First-principles data

silicon dangling bond back-bonded to three O atoms with an S atom added, near the interface of SiO2 on silicon(110), d_int = 4.3 Å (in a-SiO2, from interface #2)
functional: HSE06 hybrid DFT
remark: one site in one model; shallow levels aren't counted; a lower structure may be missing
stable charge with the Fermi level at the VBM of Si: 0.00 e
stable charge with the Fermi level at the CBM of Si: -1 e

oxygen vacancy near the interface of silicon (001) with HfSiO4, 7.4 Angstrom into the amorphous HfSiO4 layer from interface 2, the lower Si(001) surface facing HfSiO4, site bonded to 1 Hf + 1 Si
functional: HSE06 hybrid DFT
remark: one site in one model; shallow levels aren't counted; a lower structure may be missing
stable charge with the Fermi level at the VBM of Si: 2 e
stable charge with the Fermi level at the CBM of Si: 0.00 e